Computed values

ordered Hf0.25Ti0.75O2 (Cmmm, #65), under biaxial strain of -1.5% in the (010) plane by GFN1-xTB (tight binding) (remark: doubtful) → electron effective mass 1.35 m_e
Cd3MgSe3Te (P3m1) by RPBE → calculated smallest direct gap 0.885 eV
Al2Ga3InN6 (P3m1, #156) by r2SCAN meta-GGA → formation energy -0.82 eV/atom
ordered InTe0.25Se0.5S0.25 (R3m, #160), under biaxial strain of -0.75% in the (0001) plane by PBE+D3(BJ) → calculated band gap 0.34 eV
h-BN (P63/mmc, #194) by optB88-vdW → electron effective mass 0.50 m_e
Ba3O9SrTa2 (P-3m1, #164), under biaxial strain of +1.6% in the (11-20) plane, other dimensions fixed by GGA-PBEsol → hole mass (harmonic mean over directions) 1.832 m_e, mean in-plane stress, positive in tension 3.266 GPa
SnSi6Ge7 (R3), +1.6% biaxial strain in the (0001) plane by SCAN → hole mass (harmonic mean over directions) 0.136 m_e
low cristobalite (O2Si) by non-SCC DFTB (tight binding) → energy relative to the Cmcm structure -15.26 meV/atom
Cu4LiY (F-43m, #216), -0.75% [110] uniaxial strain by MACE-MPA-0 (machine-learned potential) → energy relative to the unstrained cell 0.235 meV/atom, uniaxial stress, positive in tension -0.656 GPa
Pb2GaVO6 (P4/mmm) by PET-OMat-S (machine-learned potential) (remark: without LO-TO splitting) → highest zone-center phonon 646 cm-1
CdO6Sn5 (P4mm, #99) by rev-vdW-DF2 (remark: doubtful: the gap is so narrow that the bands may be inverted) → electron effective mass 1.22 m_e
ordered W0.5Mo0.5GeSi (Amm2, #38) by PET-OMAD-S (machine-learned potential) → volume 14.1 Å³/atom